* silicon dangling bond back-bonded to three silicon atoms near the interface of HfO2 with Si(001), 0.6 Å into the Si from interface 1, the upper (001) face of Si against HfO2, total charge +1, reaction: Si-H → bare Si + H in a nearby bond: r²SCAN + harmonic transition-state theory (remark: one path at one site in one model; only H's modes are counted; no tunnelling; the same calculation in HSE06 missed its lab check) k_H/k_D for the reverse reaction at 125 °C 1.7, k_H/k_D for the reverse reaction at 400 °C 1.5
* Si₂Ge≡Si• centre near the interface of SiO2 on Si0.5Ge0.5(001) pseudomorphically strained to Si, 0.8 Å into the Si0.5Ge0.5 from interface 2, total charge +1, reaction: Si-H + H on an anion → bare Si + H2: r²SCAN + harmonic transition-state theory (remark: one path at one site in one model; only H's modes are counted; no tunnelling; the same calculation in HSE06 missed its lab check) k_H/k_D for the reverse reaction at 125 °C 1.9, k_H/k_D for the reverse reaction at 400 °C 1.9
* silicon dangling bond back-bonded to three silicon atoms near the interface of Al2O3 with Si(001), 0.9 Å into the Si from interface 1, the upper (001) face of Si against Al2O3, total charge +1, reaction: Si-H → bare Si + H in a nearby bond: r²SCAN + harmonic transition-state theory (remark: one path at one site in one model; the products have a lower arrangement; only H's modes are counted; no tunnelling; the same calculation in HSE06 missed its lab check) k_H/k_D for the reverse reaction at 125 °C 2.2, k_H/k_D for the reverse reaction at 400 °C 1.7
* non-defective O atom near the interface of amorphous Al2O3 on SnO(001), 2.6 Å into the amorphous Al2O3 from interface 2, total charge +1, reaction: O-H → H on another O, sought towards the channel's middle: r²SCAN+rVV10 + harmonic transition-state theory (remark: one path at one site in one model; only H's modes are counted, with one too many at the saddle; no tunnelling; not checked against measurements) k_H/k_D for the reverse reaction at 125 °C 1.9, k_H/k_D for the reverse reaction at 400 °C 1.4